Computed values

We ran DFT-r2SCAN on BaIrGeO₆ (P312) (remark: not the ground state) and found that its heat of formation is -1.70 eV atom⁻¹. When Co₅Cu₂Al₇ (P4/mmm) is calculated with DFT-HSE06, the heat of formation is -0.38 eV atom⁻¹. When an atomically thin sheet of HPbOI is calculated with HSEsol, the E_vac − E_CBM is 2.87 eV. We ran DFT-HSE06 on the (100) surface plane of LaCoGeN (P4/nmm) (5.7 Å film) and found that its magnetic moment is 0.36 Bohr magnetons per atom. When the (001) surface of Pt2NiCu3 (I41/amd) (22.0 Å film) is calculated with DFT-HSE06, the workfunction is 5.31 eV. We ran DFT-PBEsol on TaNb₄Se₂S₂ (C2/m) and found that its density of states N(E) averaged over approximately E_F ± 0.2 eV is 0.498 states/eV per atom, its isotropic shear modulus μ (Hill approximation) is 66.90 GPa, its E_Hill is 172.6 GPa, its isotropic Poisson ratio (VRH) is 0.290, its polycrystalline P-wave velocity is 5.264 km/s and its v_t (polycrystal) is 2.862 km/s. When delafossite AgAlO2 (R-3m) is calculated with MS2, the median optical transition energy is 4.890 eV. When the (11-20) surface of Cs3Rb2CuSb2 (R-3m) (12.5 Å film) is calculated with DFT-PBEsol, the E_vac − E_CBM is 1.81 eV.